CaPtZn11 [C2/m] by r2SCAN => CIE L* 86, CIELAB a* 1, yellowness (b*) 4, chroma (C*ab) 4
GdAg2InO4 [P-3m1], 155Gd Mössbauer spectrum by r2SCAN => Gd IS (vs. SmPd3 source) 0.47 mm/s, quadrupole coupling eQV_zz at the Gd site 7.18 mm/s, Vzz at the Gd nucleus 16.3 ×10²¹ V/m², EFG asymmetry (Gd) 0.00
CuMg2Se3 [P6_3/mcm] by r2SCAN => nearest-neighbour bond length d(Cu–Se) 2.30 Å, nearest-neighbour bond length d(Mg–Se) 2.73 Å
SrNi5P3 [Cmcm] by r2SCAN => electronic DOS at the Fermi energy 0.49 per eV per atom
C6H8MnN8O4 [Pnnm] by r²SCAN+rVV10 => manganese 3d occupation number per atom 5.2, occupied Mn 3d band centre relative to the VBM -1.96 eV, carbon 2p occupation number per atom 2.0, occupied C 2p band centre relative to the VBM -6.74 eV, oxygen 2p occupation number per atom 4.7, occupied O 2p band centre relative to the VBM -5.49 eV
Rb2TlCrBr6 [P2_1/c] by r²SCAN+U+rVV10 => net magnetic moment μ 0.00 μ_B/atom
CeZnGe [P6_3/mmc] by r2SCAN => optical dielectric constant (real part, 633 nm) 6.5, optical dielectric constant (imaginary part, 633 nm) 22
PbBi2Po2S2 [R-3m] by r²SCAN+rVV10 => energy above the convex hull 0.0 meV/atom, cohesive energy (E_coh) 3.13 eV atom⁻¹, ρ 8.47 g/cm3, E_form (SOC) -0.272 eV atom⁻¹
RbMg3CdSb3 [Pmm2] by r²SCAN+rVV10 => energy above the convex hull 0.0 meV/atom, cohesive energy (E_coh) 2.52 eV atom⁻¹, ρ 4.30 g/cm3, E_form (SOC) -0.520 eV atom⁻¹
Sr2GaAlTe5 [Cmc2_1] by r²SCAN+rVV10 => nearest-neighbour bond length d(Ga–Te) 2.58 Å, nearest-neighbour bond length d(Al–Te) 2.62 Å, nearest-neighbour bond length d(Sr–Te) 3.32 Å
Cu6IrO8Cl [Fm-3m] by r²SCAN+U => E_form -0.85 eV atom⁻¹
Hf2NiRhCu2Al2 [P-4m2] by r2SCAN => atomic volume 14.7 Å³/atom
NiCuAl2 [P4/mmm] by r2SCAN => bulk modulus B0 157 GPa
EuYbCd2Sn2 [P3m1] by r2SCAN => size of the spin moment per europium atom with spin-orbit interaction included 6.85 μB
La2Ir4Ga3Sn [P-4m2] by r2SCAN => lanthanum 5d occupation number per atom 2.0, mean energy of the filled lanthanum 5d states measured from the Fermi level -2.95 eV, lanthanum 4f occupation number per atom 0.2, mean energy of the filled lanthanum 4f states measured from the Fermi level -1.95 eV, iridium 5d occupation number per atom 8.1, mean energy of the filled iridium 5d states measured from the Fermi level -2.61 eV
MnIn2I8 [C2/m] by r²SCAN+U+rVV10 shifted to the HSE06 gap => calculated offset of the absorption onset above the band gap 0.10 eV, photon energy at which the direct absorption coefficient reaches 10 μm⁻¹ 3.53 eV, linear absorption coefficient (direct transitions, 589 nm) 0.00 per μm, η_max of an ideal 0.5 μm thick solar cell (direct transitions only) 9.4 %